First-principles data

Crystal  Symmetry  System  Method  Remark  Result  expt.
C6H8O2  C2/c, No. 15  4 GPa  r²SCAN+rVV10  -  calculated minimum direct band gap 2.679 eV  -
Pb2Sn2HgS5  R3m, No. 160  -  DFT-PBEsol  doubtful: the gap is so narrow that the bands may be crossed or inverted  calculated minimum direct band gap 0.124 eV  -
PbGe4SiN8  I-4, No. 82  ε_[001] = -1.6%, uniaxial  DFT-HSE06  -  calculated minimum direct band gap 2.896 eV; E_strained − E_unstrained 1.553 meV atom⁻¹; applied uniaxial stress (σ > 0 for tension) -2.535 GPa  -
C6H4BCl3N2Se  C2/m, No. 12  -  HISS  -  calculated minimum direct band gap 2.585 eV; mh* (harmonic average over directions) 2.130 m₀  -
C22H18N2O2S4  P21/c, No. 14  2 GPa  LMBJ  -  calculated minimum direct band gap 1.924 eV  -
MgZn3STe3  Amm2  +2% uniaxial strain along [100], other dimensions held  evGW0@r²SCAN  -  calculated minimum direct band gap 1.785 eV  -
9R-ZnS  -  -  DFT-HSE06  -  calculated minimum direct band gap 3.337 eV; mh* (harmonic average over directions) 0.435 m₀  ZnS (sphalerite, F-43m): band gap = 3.7 eV (0 K); ZnS (wurtzite, P63mc): hole mass = 0.6 m_e
CuC2N3  Cmcm, No. 63  ε_[001] = -2%, uniaxial  PBEsol+D3(BJ)  -  calculated minimum direct band gap 2.753 eV  -
Ag2SnSSe2  Cmc21, No. 36  strained +1.12% in shear between [010] and [100]  revTPSS  doubtful: the gap is so narrow that the bands may be crossed or inverted  calculated minimum direct band gap 0.174 eV  -
C13H12N2O2  P-1, No. 2  -  DSH  -  calculated minimum direct band gap 5.377 eV  -
C2H12B2N2  P21/c  -  rVV10  -  calculated minimum direct band gap 6.111 eV  -
CsVCl6  F-43m, No. 216  -  evGW@r²SCAN  -  calculated minimum direct band gap 4.978 eV  -
CaInI3  P21/m  -  DFT-HSE06  -  calculated minimum direct band gap 3.558 eV; mh* (harmonic average over directions) 0.694 m₀  -
Ca3MgMo4O16  C2, No. 5  strained +4.5% in shear between [001] and [010]  DFT-HSE06  -  calculated minimum direct band gap 4.356 eV  -
C14H4S12  P21  -0.8% uniaxial strain along [100]  HSE06+D3  -  calculated minimum direct band gap 2.191 eV  -
ZnSe  R3m, No. 160  +1% isotropic strain within the (0001) plane  mTASK  -  calculated minimum direct band gap 2.910 eV  unstrained ZnSe (F-43m): band gap = 2.8 eV (bulk)
Y4Hf3Zr3O18  Cm, No. 8  2.5 GPa  GW (G₀W₀@r²SCAN)  -  calculated minimum direct band gap 4.476 eV  -
Pb4SnSe3Te2  I4mm, No. 107  +2% isotropic strain within the (001) plane  DFT-HSE06  -  calculated minimum direct band gap 0.759 eV; E_strained − E_unstrained 8.729 meV atom⁻¹; avg. in-plane stress (+ = tension) 2.157 GPa  -
CaZrPb2O6  F-43m, No. 216  -  DFT-r2SCAN  -  calculated minimum direct band gap 3.105 eV  -
cinnabar (HgS)  P3221  at 0.5 GPa  HSE06+D3  -  calculated minimum direct band gap 2.476 eV; mh* (harmonic average over directions) 1.101 m₀  HgS (hexagonal, P3121) at ambient pressure: band gap = 2.0 eV (300 K)
AgVO3  R-3  -  r²SCANh  -  calculated minimum direct band gap 2.586 eV; optical transition energy (median) 5.188 eV  -
AgSc3As2Te2  P-4m2, No. 115  -  DFT-HSE06  -  calculated minimum direct band gap 1.742 eV  -
Cs2KRbMg2Cd2Sb4  Fmm2, No. 42  ε_[100] = -1.2%, uniaxial  LAK  -  calculated minimum direct band gap 0.694 eV  -
AuGaOS  P21/c, No. 14  -  HLE16  -  calculated minimum direct band gap 2.883 eV  -